Computed values

[HSE] RuPSe in P2₁/c, No. 14, Te_P defect, 12.5% Te: calculated maximum bandgap in the neighbourhood of the Fermi energy = 0.391 eV, calculated HOMO-LUMO gap = 0.000 eV
[HSE] Zr₄TiZn (010) surface in Cmmm, No. 65, 12.9 Å film (remark: doubtful: it includes the strain energy of another functional's geometry): surface energy σ = 1.74 J/m2
[r2SCAN+D3(BJ)] LaCu₂Zn₂ in I4/mmm, No. 139, Zn_La⁰ defect, 25-atom cell: near-Fermi-level density of states (DOS, window half-width ≈ 0.4 eV) = 0.532 states/eV per atom
[GGA-PBEsol] α-NiMoO₄, Nb_Mo defect (site 1 of 2), 1 in 4: energy of substitution = -1.20 eV
[GGA-PBEsol] Ga6AsP4Sb in P1 (remark: doubtful): electron effective mass = 0.22 m0
[PET-MAD-S 1.6 (machine-learned potential)] K₂PbZrTe₄ in P2/m, No. 10, Ti_Zr defect, 1 in 4: energy of substitution = 1.17 eV
[HSE] Fr2RbNbTe4 in I-42m, (100) surface, 9.2 Å film (remark: doubtful: the cells may differ in a second way, such as a distortion that only some of them made, so their differences needn't come from the stated change): calculated bandgap energy = 1.93 eV
[PBEsol+SOC] Ba2CoN2, (001) film, about 13 Å thick (on the ordered crystal's own axes), with P for the outermost N: magnetization M = 0.36 Bohr magnetons per atom
[HISS] AgSn₂As₃ (010) surface in Cc, No. 9, 6.4 Å film: EA = 4.96 eV
[r²SCAN] Na₂AcBiSe₄ in P2/m, No. 10, Ba_Ac defect, 1 in 4: unit cell dimension a = 7.437 Å, unit-cell parameter b = 4.367 Å, unit-cell parameter c = 7.540 Å, average bond length at the dopant site (6 nearest neighbors) = 3.192 Å, relative change in mean atomic volume = 0.169 %
[HSE] Tl₂ReCl₆ (111) surface in Fm3̄m, No. 225, 16.9 Å film (remark: not the ground state): magnetization M = 0.33 Bohr magnetons per atom
[r²SCAN] Sr₃MnN₃ in P6₃/m, No. 176, P_N defect, 1 in 12: near-Fermi-level density of states (DOS, window half-width ≈ 0.4 eV) = 0.311 states/eV per atom, spin polarisation in the vicinity of the Fermi level = 77.46 %, net spin magnetic moment per cell = 6 μB, maximum atom-resolved spin moment = 1.733 μB